DFT results

| compound | symmetry | case | method | remark | result |
|---|---|---|---|---|---|
| LaAsS | Pnma | phosphorus substitutional on sulfur, 1 in 8 | DFT (LDA) | doubtful: the moment doesn't fit the electron count, so bands are partly filled on this k-mesh | total spin moment per cell 0.860 Bohr magnetons; highest spin magnetic moment among all atomic sites 0.464 Bohr magnetons |
| CdGa2SiAs4 | I-42m | - | PET-OMat-S (machine-learned potential) | - | elastic stiffness c44 42.05 GPa; ω_max(Γ) of the simulation cell 366.2 1/cm; isotropic Poisson ratio (VRH) 0.262; aggregate compressional wave velocity VP 4.549 km/s; shear sound speed (polycrystalline) 2.584 km/s; ΘD (elastic) 295.0 K |
| Sc5In3N8 | P2/m | neutral missing indium atom (site 2 of 2), 32-atom cell | DFT-HSE06 | - | theoretical max. energy gap near EF 1.815 eV; theoretical ε(lowest unoccupied) − ε(highest occupied) 0.000 eV |
| (001) TiTa5W6 surface | Immm | 13.6 Å film | DFT-HSE06 | - | density of states within about 0.2 eV of the Fermi energy 0.774 states/eV per atom |
| YLuO3 | Cm | barium substitutional on lutetium (site 2 of 3), 1 in 6 | r2SCAN+rVV10 | doubtful: it includes the strain energy of another functional's geometry | ΔE_sub 5.40 eV |
| InGa5Se5S | Cm | sheet, 1 layer | r2SCAN+D3(BJ)-ATM | - | formation energy from the elements -0.65 eV atom⁻¹ |
| YSc4InN6 | P3m1 | neutral indium antisite on the scandium site (site 4 of 4), 36-atom cell, from the pure elements | DFT-HSE06 | doubtful: it includes the strain energy of another functional's geometry | formation energy 4.79 eV |
| TiNb2Mo6 | P-1 | - | DFT-PBEsol | - | mean atomic volume 15.7 Å3/atom |